DFT results

Within HISS, a vacant O site near the interface of SiO$_2$ on 4H-SiC (0001) and (000-1) (0.7 Å into the amorphous SiO2 from interface 2, the C face, (000-1), of 4H-SiC against SiO2, at a site bonded to 1 C + 1 Si) (remark: one site in one model; one charge is only metastable; the defect moves or rebonds away from this site; the same calculation in HSE06 missed its lab check) is found to have an ε(0/-2) − E$_{VBM}$, 4H-SiC of 4.00 eV.
Within TASK, an interface-adjacent O vacancy in the Al$_2$O$_3$/4H-SiC(0001) heterostructure (Si-face (0001) 4H-SiC/a-Al$_2$O$_3$ interface 1, site 4.8 Å into the Al$_2$O$_3$, bonded to 4 Al) (remark: one site in one model; a metastable level in HSE06; the same calculation in HSE06 missed its lab check) is found to have an ε(+1/0) − E$_{VBM}$, 4H-SiC of 1.21 eV.